rhombohedral Nd₇MnBr₁₂ (R3̄, rhombohedral) was studied in r2SCAN+rVV10, where its ⟨q_Bader⟩(Nd) equals 1.59 e, its ⟨q_Bader⟩(Mn) equals -2.24 e and its ⟨q_Bader⟩(Br) equals -0.74 e. Within r2SCAN+rVV10, monoclinic C₁₁H₁₆N₄O₅ (P2₁, monoclinic) is found to have a ⟨q_Bader⟩(C) of 0.69 e, a ⟨q_Bader⟩(H) of 0.25 e, a ⟨q_Bader⟩(O) of -1.27 e and a ⟨q_Bader⟩(N) of -1.29 e. Within r2SCAN, orthorhombic Pt₂InSn (Pmmn, orthorhombic) is found to have a ⟨q_Bader⟩(Pt) of -0.91 e, a ⟨q_Bader⟩(In) of 0.85 e and a ⟨q_Bader⟩(Sn) of 0.97 e. monoclinic CdAl₂SiO₆ (C2/c, monoclinic) was studied in r2SCAN, where its ⟨q_Bader⟩(Cd) equals 1.39 e, its ⟨q_Bader⟩(Al) equals 2.59 e, its ⟨q_Bader⟩(Si) equals 3.32 e and its ⟨q_Bader⟩(O) equals -1.65 e. Ta2P3Se8 (Pbam) was studied in r2SCAN+rVV10, where its ⟨q_Bader⟩(Ta) equals 1.78 e, its ⟨q_Bader⟩(P) equals 0.09 e and its ⟨q_Bader⟩(Se) equals -0.48 e. Within r2SCAN, monoclinic Sr₂Ca₂Pd₃ (C2/m, monoclinic) is found to have a ⟨q_Bader⟩(Sr) of 1.24 e, a ⟨q_Bader⟩(Ca) of 1.26 e and a ⟨q_Bader⟩(Pd) of -1.67 e. Within r2SCAN+rVV10, tetragonal CdMnAl₄Se₈ (P4̄, tetragonal) is found to have a ⟨q_Bader⟩(Cd) of 0.80 e, a ⟨q_Bader⟩(Mn) of 1.14 e, a ⟨q_Bader⟩(Al) of 2.22 e and a ⟨q_Bader⟩(Se) of -1.36 e. tetragonal BaAgAlSn₂ (I4̄m2, tetragonal) was studied in r2SCAN, where its ⟨q_Bader⟩(Ba) equals 1.27 e, its ⟨q_Bader⟩(Ag) equals -0.43 e, its ⟨q_Bader⟩(Al) equals 0.81 e and its ⟨q_Bader⟩(Sn) equals -0.82 e. Within r2SCAN, orthorhombic Sc₃CoCu₂ (Cmmm, orthorhombic) is found to have a ⟨q_Bader⟩(Sc) of 1.47 e, a ⟨q_Bader⟩(Co) of -1.54 e and a ⟨q_Bader⟩(Cu) of -1.43 e. Within r2SCAN, BaYCo4P4 (P4/mmm) is found to have a ⟨q_Bader⟩(Ba) of 1.30 e, a ⟨q_Bader⟩(Y) of 1.72 e, a ⟨q_Bader⟩(Co) of 0.07 e and a ⟨q_Bader⟩(P) of -0.83 e. Within r2SCAN+rVV10, rhombohedral Ba₄CeS₆ (R3̄c, rhombohedral) is found to have a ⟨q_Bader⟩(Ba) of 1.48 e, a ⟨q_Bader⟩(Ce) of 1.90 e and a ⟨q_Bader⟩(S) of -1.31 e. tetragonal BaSr₂Ag₂ (P4/mbm, tetragonal) was studied in r2SCAN, where its ⟨q_Bader⟩(Ba) equals 0.51 e, its ⟨q_Bader⟩(Sr) equals 1.19 e and its ⟨q_Bader⟩(Ag) equals -1.44 e. tetragonal LaCoZn₂Ga (P4/mmm, tetragonal) was studied in r2SCAN, where its ⟨q_Bader⟩(La) equals 1.41 e, its ⟨q_Bader⟩(Co) equals -0.61 e, its ⟨q_Bader⟩(Zn) equals -0.24 e and its ⟨q_Bader⟩(Ga) equals -0.32 e. C20H10F10 (P-1) was studied in r2SCAN+rVV10, where its ⟨q_Bader⟩(C) equals 0.30 e, its ⟨q_Bader⟩(H) equals 0.07 e and its ⟨q_Bader⟩(F) equals -0.67 e. Within r2SCAN, tetragonal Sc₄RuCu (P4/mmm, tetragonal) is found to have a ⟨q_Bader⟩(Sc) of 1.20 e, a ⟨q_Bader⟩(Ru) of -2.46 e and a ⟨q_Bader⟩(Cu) of -2.34 e. Within r2SCAN, Sr2Cu2In (Cmmm) is found to have a ⟨q_Bader⟩(Sr) of 1.29 e, a ⟨q_Bader⟩(Cu) of -0.78 e and a ⟨q_Bader⟩(In) of -1.03 e. Hf4Cu2S (C2/m) was studied in r2SCAN, where its ⟨q_Bader⟩(Hf) equals 1.25 e, its ⟨q_Bader⟩(Cu) equals -1.60 e and its ⟨q_Bader⟩(S) equals -1.82 e. hexagonal SmZnGa (P6₃/mmc, hexagonal) was studied in r2SCAN, where its ⟨q_Bader⟩(Sm) equals 1.45 e, its ⟨q_Bader⟩(Zn) equals -0.49 e and its ⟨q_Bader⟩(Ga) equals -0.97 e. Within r2SCAN, monoclinic Ni₃Sb₂S₂ (C2/m, monoclinic) is found to have a ⟨q_Bader⟩(Ni) of 0.17 e, a ⟨q_Bader⟩(Sb) of 0.38 e and a ⟨q_Bader⟩(S) of -0.64 e. orthorhombic Cu₅AuGe (Cmmm, orthorhombic) was studied in r2SCAN, where its ⟨q_Bader⟩(Cu) equals 0.12 e, its ⟨q_Bader⟩(Au) equals -0.57 e and its ⟨q_Bader⟩(Ge) equals -0.04 e. K3SbO4 (P2/c) was studied in r2SCAN, where its ⟨q_Bader⟩(K) equals 0.83 e, its ⟨q_Bader⟩(Sb) equals 2.91 e and its ⟨q_Bader⟩(O) equals -1.35 e. trigonal Rh₄IrPt₇ (P3̄m1, trigonal) was studied in r2SCAN, where its ⟨q_Bader⟩(Rh) equals 0.15 e, its ⟨q_Bader⟩(Ir) equals 0.07 e and its ⟨q_Bader⟩(Pt) equals -0.10 e. tetragonal Ta₅W₃ (P4/mmm, tetragonal) was studied in r2SCAN, where its ⟨q_Bader⟩(Ta) equals 0.46 e and its ⟨q_Bader⟩(W) equals -0.76 e. Within r2SCAN, tetragonal La₂Pd₄ZnGe₃ (P4̄m2, tetragonal) is found to have a ⟨q_Bader⟩(La) of 1.61 e, a ⟨q_Bader⟩(Pd) of -0.77 e, a ⟨q_Bader⟩(Zn) of 0.23 e and a ⟨q_Bader⟩(Ge) of -0.13 e.